First-principles data

At the DFT (r2SCAN) level, La5Ni2Pd5 (space group C2/m) shows an unscreened Drude plasma frequency ħω_p of 2.83 eV, an unscreened plasma energy (minimum over polarisation directions) of 2.56 eV, a position of the lowest plasmon resonance of 10.56 eV, a negative of the ratio of the real to the imaginary part of the permittivity at 633 nm of 0.10, a solar absorptance of an opaque sample of 44 % and a VLT (10 nm film) of 28 %.
At the DFT (r2SCAN) level, Pd4AgB (space group No. 71) shows an unscreened Drude plasma frequency ħω_p of 4.20 eV, an unscreened plasma energy (minimum over polarisation directions) of 4.10 eV, a negative of the ratio of the real to the imaginary part of the permittivity at 633 nm of 0.40, a solar absorptance of an opaque sample of 34 %, a VLT (10 nm film) of 24 % and a width of the hyperbolic region of 0.00 eV.
At the DFT (r2SCAN) level, Zr11Sb18 (space group No. 122) shows an unscreened Drude plasma frequency ħω_p of 2.42 eV, an unscreened plasma energy (minimum over polarisation directions) of 0.90 eV, a position of the lowest plasmon resonance of 16.83 eV, a solar absorptance of an opaque sample of 47 %, a VLT (10 nm film) of 22 % and a width of the hyperbolic region of 0.00 eV.
According to DFT (r2SCAN), EuYIn2 (space group No. 123) has an unscreened Drude plasma frequency ħω_p of 3.48 eV, a position of the lowest plasmon resonance of 11.82 eV, a solar absorptance of an opaque sample of 42 %, a VLT (10 nm film) of 18 % and a mean imaginary part of the interband dielectric function from 800 to 2500 nm of 29.